Calculations on WMoO6 in P4mm (+1.5% biaxial strain in the (001) plane) with PBE (remark: without LO-TO splitting) yield a highest zone-center phonon of 933 cm-1.
With PET-MAD-S 1.6+D3(BJ) (machine-learned potential), we obtain for Ge3N4 in I-43d a formation energy of -0.19 eV/atom. When Ge3N4 (phase not stated) is measured, the formation enthalpy is -15.1 kcal/mol (298 K).
With PBEsol, we obtain for BaSrAu10 in P6/mmm (+1.6% uniaxial strain along [0001]) a volume of 21.1 Å³/atom.
Calculations on monoclinic Ta3VO10 in Pm (under 5 GPa) with r²SCAN yield a volume of 13.1 Å³/atom.
With PET-MAD-S 1.6 (machine-learned potential), we obtain for HfZr2TiO8 in Cmmm (-3% biaxial strain in the (001) plane, other dimensions held) an energy relative to the unstrained cell of 33.88 meV/atom and a mean in-plane stress, positive in tension of -16.06 GPa.
Calculations on orthorhombic HfNbZr2S8 in C222 with GFN1-xTB (tight binding) yield a volume of 22.3 Å³/atom.
With PBE, we obtain for hexagonal HfN in P-6m2 a density of states within about 0.2 eV of the Fermi level of 0.781 states/eV per atom and a mean Fermi velocity of 3.376 10⁵ m/s.
Calculations on hexagonal CuAl in P-6m2 (uniaxially strained by -0.75% along [0001]) with PET-OMAD-S (machine-learned potential) (remark: without LO-TO splitting) yield a highest zone-center phonon of 311 cm-1.